CaCdZn2O4 [Amm2]
functional: GGA-PBEsol
E$_{f}$: -1.7 eV atom⁻¹

CoGe$_{4}$Ni$_{6}$PdSi$_{4}$ [Cm]
functional: LDA
remark: doubtful: it includes the strain energy of another functional's geometry
E$_{f}$: -0.5 eV atom⁻¹